DFT results

crystal; case; functional; remark; result
rhombohedral perovskite LAO; Ti_{Al} center, atoms exchanged with reservoirs of the pure elements; rev-vdW-DF2 with HSE06 band edges; not checked against measurements; "defect formation enthalpy with the Fermi energy at midgap -0.51 eV; most stable charge state with the Fermi level at midgap 1 e"
Be atom occupying an Ru site in amorphous Ru50Ta50; site average; PBEsol on r²SCAN geometries; "the same calculation in r2SCAN missed its lab check; a learned potential made the glass; only 2 sites gave a value; sites were chosen for an easy hop of the host's atom"; relative activation energy for vacancy hopping vs Ru (barrier difference less binding) 0.44 eV
amorphous In-Ga-Zn-O (In:Ga:Zn = 1:2:1); "Ga atom (with a share of the trapped electrons; neighbours O at 1.85, 1.88 and 1.89 Å; nearest metal Ga at 2.47 Å; 1.59 Å from the defect) at an O vacancy (charge 0; the missing O was bonded to 1 In and 2 Ga; nearest metals Ga at 1.6 Å, Ga at 1.6 Å, In at 2.9 Å, Ga at 3.1 Å and Zn at 3.1 Å)"; r²SCAN ΔSCF; "not checked against measurements; a learned potential made the glass"; ΔBE(Ga 2p) relative to the Ga mean in the defect-free film -0.67 eV
baddeleyite-type hafnia; Sc_{Hf}–Sc_{Hf} center, charge -1, spin 1/2, about C1 symmetry, nucleus: O with 2 Sc at 2.14 to 2.17 Å and 1 Hf at 2.21 Å, with the most spin; hybrid DFT (HSE06); this charge is never the stable one; "smallest-magnitude principal value of the ¹⁷O hyperfine tensor 82.4 MHz; intermediate-magnitude principal value of the ¹⁷O hyperfine tensor 82.9 MHz; principal component of A(¹⁷O) with the largest absolute value -295 MHz; core-polarization contribution to the ¹⁷O isotropic hyperfine coupling constant 107 MHz"